DFT results

Crystal & Case & Theory & Remark & Base-10 logarithm of the reaction probability per incident gas molecule at 300 °C, if not blocked by the layer \\
\hline
Rh(acac)3* → Rh(acac)2* + acac* step on rhodium (111) bearing 3.2 adsorbed C2H5 per nm² & 1.57 nm² cell, acac: acetylacetonate & harmonic transition-state theory on optB88-vdW//rev-vdW-DF2 & the same calculation in rev-vdW-DF2 missed its lab check on clean surfaces' barriers; any barrier to entering the layer is left out; DFT didn't follow the whole path; may be too fast, as any rise to the separated fragments isn't counted & -7.0 \\